Simulation summary

cyclo-C(CHCH)CHCHCHCH adsorption structure on Rh(100)
functional: optB88-vdW//rev-vdW-DF2
remark: the same calculation in rev-vdW-DF2 missed its lab check
formation energy (against CH4(g) and H2(g)): 5.13 eV

the reaction Si3H8* → SiH3SiH2* + SiH3* on Si-terminated tetragonal MoSi2(112) precovered with 5.6 I per nm², 1.24 nm² cell
functional: harmonic transition-state theory on optB88-vdW//rev-vdW-DF2
remark: the same calculation in rev-vdW-DF2 missed its lab check on clean surfaces' barriers; the barrier may be far too high, as the path may not begin at the reactant's lowest pose; the surface itself rearranges; the layer rearranges into a higher form than its reference, and a lower one may exist; the search may have missed a lower arrangement of the layer; only an estimate, as no saddle converged
log10 of the reaction probability per collision from the gas (300 °C, if the layer doesn't block it): -24.4

HfZrO4 (Pc), Mg on Hf's site next to Ti on Hf's site, an ordered alloy, in its lowest form at each charge
functional: HSE06
remark: not checked against measurements
lowest principal value of the elastic dipole (positive if it expands the crystal) (charge -2, Fermi level at the valence band top): -4.5 eV
middle principal value of the elastic dipole (positive if it expands the crystal) (charge -2, Fermi level at the valence band top): 0.8 eV
highest principal value of the elastic dipole (positive if it expands the crystal) (charge -2, Fermi level at the valence band top): 2.1 eV

F-43m AlAs host with oxygen incorporated at 3.12% of the arsenic lattice positions (6.8×10²⁰ cm⁻³), periodic array of neutral dopants, at the undoped r2SCAN lattice, site symmetry 3m, no spin-orbit coupling
functional: HSE06 on r2SCAN geometries
remark: not checked against measurements
shift on doping of the lowest level into which the conduction band edge splits (minority spin): -0.488 eV
spectral weight of the lowest level into which the conduction band edge splits (minority spin): 8 %
shift on doping of the second-lowest level into which the conduction band edge splits (minority spin): 0.024 eV
spectral weight of the second-lowest level into which the conduction band edge splits (minority spin): 65 %
shift on doping of the third-lowest level into which the conduction band edge splits (minority spin): 0.203 eV
spectral weight of the third-lowest level into which the conduction band edge splits (minority spin): 24 %

reaction Ni(CH2CHCH2)2* → Ni(CH2CHCH2)* + CH2CHCH2* on Ni-terminated δ-Ni2Si(100) (axes b < a < c) precovered with 4.8 I per nm², 1.05 nm² cell
functional: optB88-vdW//rev-vdW-DF2
remark: the same calculation in rev-vdW-DF2 missed its lab check on clean surfaces' barriers; the layer rearranges into a higher form than its reference, and a lower one may exist
energy of the transition state relative to the gas-phase reactant: -0.66 eV

clean Ag(111), ordered monolayer of the thiol C12H23F3S (R-SH → RS* + ½ H2, R = 12,12,12-trifluorododecyl)
functional: optB88-vdW on rev-vdW-DF2 geometries
remark: this kind of calculation missed its lab check; without the metal adatoms that real thiolates bind
packing density with the lowest energy per molecule (out of 3.47, 3.97 and 4.63): 3.47 molecules/nm²

a-InGaO (In:Ga = 1:5), O atom (bonded to 3 Ga; 2.99 Å from the defect) at an O vacancy (charge 0; the missing O was bonded to 3 Ga; nearest metals Ga at 1.4 Å, Ga at 1.6 Å, Ga at 2.8 Å, Ga at 3.2 Å and Ga at 3.4 Å)
functional: r2SCAN
remark: not checked against measurements; a learned potential made the glass; with the core hole its sign may differ
initial-state O 1s binding-energy shift (relative to its element's mean in the defect-free film): 0.43 eV
initial-state O 1s binding-energy shift (relative to the same atom without the defect): 0.12 eV

Zr-site Ge in amorphous Ni₅₀Zr₅₀, mean over sites
functional: r2SCAN
remark: not checked against measurements; a learned potential made the glass; some hops differ from the host atom's; only 1 site gave a value; sites were chosen for an easy hop of the host's atom
binding energy to a neighbouring Zr vacancy (positive if they attract): -0.03 eV

rhombohedral Bi2Se3 (R-3m), Al on Bi's site
functional: r2SCAN+rVV10
Bader charge of the Al atom (defect charge 0): 2.19 e

alpha-quartz germanium dioxide (P3₁21, no. 152), Si–Al defect pair (Si_Ge–Al_Ge), charge +1, spin 1, about C1 symmetry, nucleus: Ge with 4 O at 1.71 to 1.86 Å, 1.86 Å from the atom with the most spin
functional: PBEsol on HSE06 geometries
quadrupole coupling eQVzz/h of ⁷³Ge: -39.8 MHz
net spin on the atom (in its Voronoi cell): -0.009 electrons

pentatitanium trisilicide (Ti₅Si₃) (P6₃/mcm, no. 193), Mn5Si3-type structure, in tension along [10-10], other stresses relaxed
functional: RPBE
remark: not checked against measurements; in r2SCAN an instability sets in before the peak
engineering tensile strain at the peak stress: 25 %

ferroelectric LiTaO3 (R3c), interstitial Pd
functional: G0W0@r2SCAN + r2SCAN relaxation energies
remark: a lower state may be missing; less sure for a partly filled d or f shell; an unsure finite-size correction; a charge may not be stable; the host's gap is unsure; the guest may have taken a host atom's site; not converged with the cell's size; not checked against measurements
transition level above valence band (+4/+3): 2.38 eV

zinc-blende InP (F-43m), Cd on In's site next to interstitial H, charge 0, C3v symmetry, local vibrational mode: the highest of 3 found about its light atoms, mainly a stretch of P-H
functional: RPBE at r2SCAN's lattice
harmonic wavenumber (64-site cell, one k-point): 2376 cm-1

ruthenium interfacial diffusion at the coincidence-lattice interface of Cu(111) against Ta-terminated WC-type TaN(0001), matched at 4:3 surface cells, rotated by 30°, TaN strained by -0.6% and -0.6%
functional: RPBE
remark: the same calculation in r2SCAN missed its lab check; an idealized interface; may depend on the cell's width
segregation energy from its most stable site in bulk Cu (negative if bound): -1.03 eV

rocksalt-structured AlN with 4.17% of its cation sites taken by B and 4.17% by Lu, stress-free, one quasi-random Al44B2Lu2N48 cell
functional: HSE06 on r2SCAN+rVV10 geometries
remark: this method missed its lab check
calculated band gap (counting any defect levels): 4.59 eV

Si₀.₅Ge₀.₅(100) with Si–OH and Ge–H on every dimer, alternating sides along the dimer row, W atom (in F5W; bonded to 5 F, and to O of the surface) of the adsorbed product of the step O-H* + WF6 → O-WF5* + HF, coverage 0.82 per nm²
functional: HSE06 ΔSCF on r2SCAN+rVV10 geometries
remark: not checked against measurements; one random arrangement of the alloy; the product may have lower forms; less sure, as electrons probably drifted into a level that the hole pulls down; less sure for a transition metal in a compound
core-level W 4f7/2 binding-energy shift (relative to W bonded to 6 F in gaseous WF6): -5.57 eV

C-type (bixbyite) In₂O₃(111) without adsorbates, O atom (bonded to H and C, and to In of the surface; donating an H bond to O) of intact adsorbed acetylacetone (enol), coverage 0.56 per nm²
functional: r2SCAN on r2SCAN+rVV10 geometries
remark: at best metastable, as a reacted form is lower
Bader charge of O (ground state): -1.21 e
Bader charge of O (with the core hole, counting its charge): -0.74 e
adsorbate's gain of Bader electrons with the core hole (which overstates the charge transfer): 0.29

SiH₃Cl/IrSi(011) (b < a < c setting, Si-terminated) with 7.6 Si/nm² preadsorbed, 1.57 nm² cell
functional: rev-vdW-DF2
net Bader charge on the adsorbate: -0.04 e
work function change on adsorption: -0.06 eV
highest harmonic wavenumber of the adsorbate: 2195 cm-1

TaBr5 adsorbed on Si-terminated TaSi2(10-12) precovered with 6.5 CH3 per nm², 1.53 nm² cell
functional: RPBE//rev-vdW-DF2
remark: a rough estimate, and no saddle; the path's top lies elsewhere
energy to press the molecule through the layer, relative to the gas: 3.41 eV

a-In–Ga–Zn–O with cation ratio In:Ga:Zn = 4:1:1, In atom (neighbours O at 2.08, 2.12, 2.18, 2.23 and 2.62 Å; H at 1.84 Å; nearest metal In at 2.96 Å; 1.84 Å from the defect) at an O vacancy holding one H (charge +1; as H on metal; the missing O was bonded to 3 In; nearest metals In at 2.1 Å, In at 2.2 Å, In at 2.9 Å, In at 3.7 Å and In at 3.7 Å)
functional: LAK on r2SCAN geometries
remark: such values missed their lab check, which had only other elements; a learned potential made the glass
quadrupole coupling C_Q of ¹¹⁵In: -227 MHz
field-gradient asymmetry η: 0.19

gaseous InCl2(hfac), name: dichloro(hexafluoroacetylacetonato)indium
functional: ωB97M-V//ωB97X-D3(BJ)
remark: not checked against measurements
vertical ionization energy: 10.53 eV
adiabatic ionization energy: 9.81 eV
vertical electron affinity: 1.94 eV
adiabatic electron affinity: 2.60 eV
anion vertical detachment energy: 3.17 eV

amorphous In-Ga-Zn oxide (In:Ga:Zn = 3:1:1), O atom (bonded to 1 In and 2 Ga; 3.64 Å from the defect) at interstitial H (charge -1; as H on metal; nearest metals Ga at 1.8 Å, In at 1.9 Å, Zn at 3.0 Å, In at 3.4 Å and In at 3.4 Å)
functional: r2SCAN
remark: such values missed their lab check; a learned potential made the glass; usually not the lowest form at this charge
quadrupole coupling C_Q of ¹⁷O: 4.74 MHz
field-gradient asymmetry η: 0.76

dissociation of adsorbed CoH(PF₃)₄ into adsorbed CoH(PF₃)₃ and PF₃ on mixed Co/Si-terminated CoSi(100) precovered with 20.5 cobalt atoms per nm², 1.56 nm² cell
functional: r2SCAN+rVV10//rev-vdW-DF2
remark: the same calculation in rev-vdW-DF2 missed its lab check on clean surfaces' barriers; the energy of spin polarization is rev-vdW-DF2's; it may split as it lands; the path may rise further; only an estimate, as no saddle converged; the slab's lower magnetic state isn't used; further bonds break past the saddle
activation barrier from the adsorbed reactant: 0.41 eV

a-In–Ga–Zn–O with cation ratio In:Ga:Zn = 1:3:6, Ga atom (bonded to 4 O; 3.46 Å from the defect) at an O vacancy (charge +2; the missing O was bonded to 1 Ga and 3 Zn; nearest metals Ga at 2.0 Å, Zn at 2.1 Å, Zn at 2.7 Å, Zn at 2.8 Å and Ga at 3.4 Å)
functional: r2SCAN
remark: such values missed their lab check; a learned potential made the glass
quadrupole coupling C_Q of ⁷¹Ga: 18.6 MHz
field-gradient asymmetry η: 0.13

m-zirconia, Si–F defect pair (Si_Zr–F_O), charge 0, spin 1/2, on the O site with 4 Zr at a mean 2.21 Å, about C1 symmetry, nucleus: Zr with 7 O at 2.05 to 2.28 Å, 3.43 Å from the atom with the most spin
functional: HSE06
remark: this charge is never the stable one; the isotropic part lacks core polarization
axial ⁹¹Zr hyperfine coupling b (A∥ = a + 2b): -1.18 MHz

a-In–Ga–Zn–O with cation ratio In:Ga:Zn = 5:1:6, In atom (neighbours O at 1.99, 2.03, 2.07 and 2.16 Å; nearest metal Zn at 3.16 Å; 2.38 Å from the defect) at an O vacancy (charge +2; the missing O was bonded to 3 In and 1 Ga; nearest metals In at 2.4 Å, In at 2.5 Å, Ga at 2.6 Å, In at 2.8 Å and Zn at 3.4 Å)
functional: HSE06 on r2SCAN geometries
remark: such values missed their lab check, which had only other elements; a learned potential made the glass
quadrupole coupling C_Q of ¹¹⁵In: 304 MHz
field-gradient asymmetry η: 0.88

the aqueous cleavage of the Ti-O bond of Ti(OH)2F-OTi(OH)3 (a cluster model of TiO2) by H2O2 (keeping its O-O bond), 3 further explicit waters, etchant at 1 mol/L, a path on which the metal first binds the new group
functional: PBE0-D3(BJ)/SMD//B3LYP-D4
remark: this method missed its lab check; includes the metal's uptake of water; the metal may hold too few waters; forms with a further bridge, which can be much lower, were left out
Gibbs energy of the third intermediate relative to the separated reactants (with the bond whole and a new group other than water on the metal, 25 °C): -27.9 kJ/mol
Gibbs energy of the fourth transition state relative to the separated reactants (Ti-O breaks, 25 °C): 0.6 kJ/mol
Gibbs energy of the product complex relative to the separated reactants (25 °C): -4.2 kJ/mol

(0001) surface of β-Si₃N₄ bearing 6.0 NH₂ and 6.0 NH per square nanometer, band of the scissor of NH2 bonded to Hf and Si (mixed with the scissor of NH2 bonded to Hf; 4 modes per cell) at the reacting site before the step N-HfCl2(NH2)* + NH3 → N-HfCl(NH2)2* + HCl (earlier: HfCl4 binds at N-H and loses Cl as HCl, then NH3 replaces the grafted group's Cl with NH2, releasing HCl), 1.5 nm² cell
functional: PBEsol
remark: such values missed their lab check in r2SCAN+rVV10
harmonic wavenumber (intensity-weighted mean): 1482 cm-1

aminated monoclinic HfO2(001), with 3.8 bridging NH2 and 3.8 bridging OH per nm², etch step *Hf + *OH + HF(g) + H2O(g) → *Hf-F + H2O(g) + H2O(g) (HF turning OH into H2O, with H2O as the proton's relay), 1.06 nm² cell
functional: rev-vdW-DF2//r2SCAN+rVV10
remark: not checked against measurements; a barrierless path may exist; other bonds change too; the path doesn't form the gaseous product; the surface is metastable, as it has a lower form
reverse barrier (from the adsorbed products): 0.73 eV

reaction of H₃PO₄ with Si(OH)₂F–OSiH₃ (model compound for SiO₂) that cleaves the Si–O linkage in aqueous solution, 6 further explicit waters, etchant at 1 mol/L, associative path
functional: ωB97M-V/C-PCM//B3LYP-D4
remark: this method missed its lab check
Gibbs energy of the reactant complex relative to the separated reactants (25 °C): 39.5 kJ/mol
Gibbs energy of the first transition state relative to the separated reactants (Si-O forms, 25 °C): 58.6 kJ/mol
Gibbs energy of the first intermediate relative to the separated reactants (adduct, 25 °C): 41.5 kJ/mol
Gibbs energy of the second transition state relative to the separated reactants (H transfer, 25 °C): 71.7 kJ/mol
Gibbs energy of the second intermediate relative to the separated reactants (adduct, 25 °C): 54.3 kJ/mol
Gibbs energy of the third transition state relative to the separated reactants (Si-O breaks, 25 °C): 70.7 kJ/mol

gas-phase ligand exchange Cu(P(CH3)3)(acac) + SiH3N(CH3)2 → Cu(N(CH3)2)(P(CH3)3) + SiH3OC(CH3)(CHC(CH3)(O)), acac: acetylacetonate
functional: transition-state theory with Eckart tunneling on r2SCAN-D4//ωB97X-D3(BJ)
remark: not checked against measurements; in ωB97M-V at 300 °C it's limited by the products' separation, so only an upper bound
log10 of the rate constant in cm³ molecule⁻¹ s⁻¹ (100 °C, high-pressure limit): -26.4
log10 of the rate constant in cm³ molecule⁻¹ s⁻¹ (200 °C, high-pressure limit): -22.7
log10 of the rate constant in cm³ molecule⁻¹ s⁻¹ (300 °C, high-pressure limit): -20.4
log10 of the rate constant in cm³ molecule⁻¹ s⁻¹ (400 °C, high-pressure limit): -19.2

reaction Ni(CH2CHCH2)(Cp)* → Ni(CH2CHCH2)* + (Cp)* on Ni/Si-terminated NiSi(111) precovered with 2.6 N(CH3)2 per nm², 1.16 nm² cell
functional: harmonic transition-state theory on optB88-vdW//rev-vdW-DF2
remark: the same calculation in rev-vdW-DF2 missed its lab check on clean surfaces' barriers; the layer rearranges into a higher form than its reference, and a lower one may exist; the barrier may be too high, as the path starts above the reactants' lowest state; may be too fast, as any rise to the separated fragments isn't counted
log10 of the forward rate constant in s⁻¹ (200 °C): 4.4
log10 of the forward rate constant in s⁻¹ (300 °C): 5.9
log10 of the forward rate constant in s⁻¹ (400 °C): 6.9